First-principles data

When one CO2 molecule in SiO₂ glass of ordinary density modelled by the bond-switching method (at one cell's bottleneck, in a ring of 8 Si and 8 O atoms, centred 2.11 Å from the nearest atom of the undisturbed glass, closest contact C to O 2.44 Å) is calculated with r²SCAN on r²SCAN+rVV10 geometries (remark: not checked against measurements; the glass is a bond-switching model), the gas permeation barrier, taken as the maximum insertion energy along the easiest path through the glass with respect to the free gas is 1.08 eV and the migration energy Em (deepest site to the peak of the lowest-barrier path across the glass) is 1.25 eV.